compound & symmetry & case & theory & remark & result \\
\hline
Ir & Fm-3m, No. 225 & Os substitutional ($\mathrm{Os_{Ir}}$) & LAK + defect scattering theory & spin-orbit coupling would change it & specific residual resistivity (dilute limit) 0.542 μΩ cm per at.% \\
Al-substituted rutile TiO$_2$ (8-f.u. supercell, 2 Al_Ti, 1 oxygen vacancy) & - & lowest arrangement found, (001) film at -2% biaxial strain, space group Cm & r2SCAN+rVV10 & not checked against measurements & O-projected weight of the valence band edge 0.98; Ti character of the CBM 0.90; O character of the CBM 0.09 \\